Computed values

formula, symmetry, case, functional, wavenumber of the lowest-lying optical phonon at the Brillouin zone centre (negative if imaginary) [cm-1]
ScCu₄Al, F4̄3m, -, PBEsol, 91.08
Ge₄S₅Se₃, Pm, -, r2SCAN+D3(BJ), 26.70
In₃Al₃PSb₅, P3m1, -, PBEsol, 25.43
MgCrO₄, P2₁/c, -, PBEsol, 10.02
YScIn₂N₄, R3̄m, -, PBEsol, 85.26
Mo₂AlRh, P4/mmm, -, PET-MAD-S 1.6 (machine-learned potential), 121.9
WAlO₄, C2/m, under +4.5% shear between [100] and [010], PBEsol, 153.7
CaPt3Al2, P6/mmm, -, PET-OMat-S (machine-learned potential), 29.37
HfSe, I4₁md, cell parameters taken from HfS, r2SCAN, 128.1
rock salt PbSe, Fm3̄m, under +6.75% shear between [110] and [001], GFN1-xTB (tight binding), -85.70
HfRh₂Zn, Pmmm, -, PBEsol, 122.4
SnSi6C7, I-4m2, -, GFN1-xTB (tight binding), 101.4
CuTl₃Sb₂Te₂, P4̄m2, cell parameters taken from CuIn₃Sb₂Te₂, PET-OMAD-S (machine-learned potential), 18.87
Zn2CdHgS3Se, Pm, +2.4% biaxial strain in the (001) plane, HSE06, 35.05
IrAlS, Pmn21, -, PBEsol, 93.06
Mo₃WN₄, P6̄m2, uniaxial strain ε = -0.8% along [112̄0], PBEsol, 121.5